First-principles data

Within HSE06 ΔSCF on r2SCAN+rVV10 geometries, a C atom (in C2H6O2Si; bonded to 3 H and O; one of 2 alike) of the adsorbed product of the step O-Si(nPr)(OMe)2* + H → O-Si(OMe)2* + C3H8 (earlier: Si(nPr)(OMe)3 binds at O-H and loses OMe as MeOH) on α-cristobalite SiO2(101) with 4.9 Q³ silanols/nm² (coverage 0.61 per nm²) (remark: not checked against measurements; the product may have lower forms) is found to have a core-level C 1s binding-energy shift (relative to C bonded to 3 H and O in gaseous Si(nPr)(OMe)3) of 0.13 eV.
Within r2SCAN, an O atom (bonded to 1 Ga and 3 Zn; 3.22 Å from the defect) at an O vacancy (charge 0; the missing O was bonded to 4 Zn; nearest metals Zn at 1.5 Å, Zn at 1.7 Å, Zn at 2.0 Å, Zn at 2.1 Å and Zn at 2.8 Å) in amorphous gallium-zinc oxide (1:5 Ga:Zn) (remark: not checked against measurements; a learned potential made the glass; with the core hole its sign may differ) is found to have an initial-state O 1s binding-energy shift (relative to its element's mean in the defect-free film) of 0.50 eV and an initial-state O 1s binding-energy shift (relative to the same atom without the defect) of 0.11 eV.
Within harmonic transition-state theory on RPBE//rev-vdW-DF2, the reaction cyclo[C(O)CH2CHCHCHCHCH2CH]* → cyclo[C(O)CH2CHCHCHCHCHCH]* + H* on Cu(111) is found to have a log10 of the forward rate constant in s⁻¹ (200 °C) of 4.2, a log10 of the forward rate constant in s⁻¹ (300 °C) of 5.8, a log10 of the forward rate constant in s⁻¹ (400 °C) of 7.0 and a log10 of the backward rate constant in s⁻¹ (300 °C, per site at unit coverages) of 6.0.
Scandium incorporated on the hafnium sublattice in 1T-hafnium disulfide (#164) (with the pure elements as reservoirs) was studied in r2SCAN+rVV10 with HSE06 band edges (remark: not checked against measurements), where its formation energy with Fermi level in mid gap equals 0.01 eV and its most stable charge with Fermi level in mid gap equals -1 e.
Within HSE06//r2SCAN+rVV10, the reaction O(surface) + F2(g) → 2 F(surface) + 1/2 O2(g) on initially bare wurtzite ZnO(10-10), after replacing 1.5 O per nm² by 2 F each (1.34 nm² cell) (remark: not checked against measurements) is found to have a mean reaction energy (from zero up to this coverage) of -4.80 eV.
A Ga atom (bonded to 5 O; 3.91 Å from the defect) at interstitial H (charge -1; as H on metal; nearest metals Zn at 1.7 Å, Zn at 1.9 Å, In at 2.2 Å, Ga at 2.7 Å and Ga at 3.1 Å) in amorphous InGaZnO4 (cooled at 3 K/ps) was studied in LAK on r2SCAN geometries (remark: such values missed their lab check; a learned potential made the glass; usually not the lowest form at this charge; includes a lasting rearrangement of the glass), where its quadrupole coupling C_Q of ⁷¹Ga equals -16.8 MHz.
gaseous IrOCl (name: chlorooxoiridium) was studied in B2GP-PLYP-D3(BJ)//ωB97X-D3(BJ), where its electronic energy of the triplet relative to the singlet equals 0.62 eV.
Within r2SCAN, In on Ga's site at the threading screw (c-type) dislocation in GaN (P63mc) (Burgers vector [0001], line along [0001], lowest core structure found, one defect per 10.4 Å of line) is found to have a distance from In to its nearest atom (at the core, charge 0) of 2.14 Å, a Löwdin charge of In (at the core, charge 0) of 1.00 e, a distance of its best site from the core's centre (charge 0) of 2.6 Å and an excess Voronoi volume of its best site in the clean core (charge 0) of 2.4 %.